Simulation summary

Task: estimate the r2SCAN+rVV10 result for a single layer of SnS-type SnTe (at -2% strain along the armchair axis with the other axis held, uniform polarization reversal at fixed lattice, at the transition state) (remark: not checked against measurements).
Answer: shortest Sn-Te distance (Sn with 5 neighbors) 2.90 Å and longest Sn-Te distance (Sn with 5 neighbors) 3.31 Å